First-principles data

## dissociation of adsorbed MoOCl$_4$ into adsorbed MoCl$_4$ and O on Al-precovered Mo(110) (14.3 Al atoms per nm²), 1.12 nm² of surface per periodic cell
rev-vdW-DF2 results
remark: the saddle has no imaginary mode on a rigid slab
r(Mo···O) of the scissile bond in the transition structure: 2.50 angstrom
net adsorbate charge at the transition state from Bader analysis: -4.09 e
zero-point energy correction to the forward activation energy: -0.02 eV

## elementary step MoO$_2$Br$_2$* → MoOBr$_2$* + O* on the Si termination of tetragonal MoSi$_2$(112) at 5.6 nm⁻² I precoverage, 1.24 nm² of surface per periodic cell
rev-vdW-DF2 results
remark: the barrier may be too high, as the path starts above the reactants' lowest state; the surface itself rearranges; the layer rearranges into a higher form than its reference, and a lower one may exist; the search may have missed a lower arrangement of the layer
r(Mo···O) of the scissile bond in the transition structure: 2.74 angstrom
magnitude of the imaginary frequency at the transition state in the rigid-slab approximation: 177 1/cm
net adsorbate charge at the transition state from Bader analysis: -3.01 e
zero-point energy correction to the forward activation energy: -0.02 eV